{"compound": "HfSiO4", "space_group": "I41/amd", "system": "C interstitial, in the most stable geometry along its diffusion pathway", "method": "DFT-HSE06", "remark": "a rival form or path lies close; not checked against measurements", "lowest principal value of the elastic dipole (positive if it expands the crystal) (charge -2, Fermi level at the valence band top) [eV]": 11.0, "middle principal value of the elastic dipole (positive if it expands the crystal) (charge -2, Fermi level at the valence band top) [eV]": 15.2, "highest principal value of the elastic dipole (positive if it expands the crystal) (charge -2, Fermi level at the valence band top) [eV]": 23.1}
{"compound": "4H-SiC", "space_group": "P63mc", "system": "N on C's site next to P on Si's site, in its lowest form at each charge", "method": "DFT-HSE06", "remark": "not checked against measurements", "lowest principal value of the elastic dipole (positive if it expands the crystal) (charge 0) [eV]": -4.5, "middle principal value of the elastic dipole (positive if it expands the crystal) (charge 0) [eV]": -3.7, "highest principal value of the elastic dipole (positive if it expands the crystal) (charge 0) [eV]": 9.9}
{"compound": "m-HfO2", "system": "complex formed by Mg at the Hf position and C at the O position, ground-state configuration in each charge state", "method": "DD-r2SCAN", "remark": "not checked against measurements", "lowest principal value of the elastic dipole (positive if it expands the crystal) (charge +2, Fermi level at the valence band top) [eV]": -2.2, "middle principal value of the elastic dipole (positive if it expands the crystal) (charge +2, Fermi level at the valence band top) [eV]": 2.0, "highest principal value of the elastic dipole (positive if it expands the crystal) (charge +2, Fermi level at the valence band top) [eV]": 4.9}
{"compound": "bixbyite In2O3", "space_group": "Ia-3", "system": "N interstitial, ground-state configuration in each charge state", "method": "DFT-HSE06", "remark": "the supercell may bias an open shell's anisotropy; not checked against measurements", "lowest principal value of the elastic dipole (positive if it expands the crystal) (charge +1, Fermi level at the valence band top) [eV]": 7.6, "middle principal value of the elastic dipole (positive if it expands the crystal) (charge +1, Fermi level at the valence band top) [eV]": 10.5, "highest principal value of the elastic dipole (positive if it expands the crystal) (charge +1, Fermi level at the valence band top) [eV]": 15.9}
{"compound": "quartz-type GeO2", "system": "Al at the Ge position, ground-state configuration in each charge state", "method": "HSEsol", "remark": "the supercell may bias an open shell's anisotropy; not checked against measurements", "lowest principal value of the elastic dipole (positive if it expands the crystal) (charge 0) [eV]": -2.3, "middle principal value of the elastic dipole (positive if it expands the crystal) (charge 0) [eV]": 0.2, "highest principal value of the elastic dipole (positive if it expands the crystal) (charge 0) [eV]": 3.2}
{"compound": "monoclinic Ga2O3", "system": "C interstitial, in the most stable geometry along its diffusion pathway", "method": "DFT-PBEsol", "remark": "not checked against measurements", "lowest principal value of the elastic dipole (positive if it expands the crystal) (charge 0) [eV]": 8.5, "middle principal value of the elastic dipole (positive if it expands the crystal) (charge 0) [eV]": 12.0, "highest principal value of the elastic dipole (positive if it expands the crystal) (charge 0) [eV]": 22.0}
{"compound": "α-Ti", "system": "substitutional Au impurity", "method": "DFT-r2SCAN", "remark": "the same calculation in PBEsol missed its lab check", "lowest principal value of the elastic dipole (positive if it expands the crystal) [eV]": -2.0, "middle principal value of the elastic dipole (positive if it expands the crystal) [eV]": -2.0, "highest principal value of the elastic dipole (positive if it expands the crystal) [eV]": 0.1}
{"compound": "zinc-blende Si0.5Ge0.5", "space_group": "F-43m", "system": "Ag at the Si position, chemically ordered alloy, most stable configuration at every charge state", "method": "DFT-HSE06", "remark": "the spin is unsure; not checked against measurements", "lowest principal value of the elastic dipole (positive if it expands the crystal) (charge -1, Fermi level at the valence band top) [eV]": 0.8, "middle principal value of the elastic dipole (positive if it expands the crystal) (charge -1, Fermi level at the valence band top) [eV]": 1.8, "highest principal value of the elastic dipole (positive if it expands the crystal) (charge -1, Fermi level at the valence band top) [eV]": 9.2}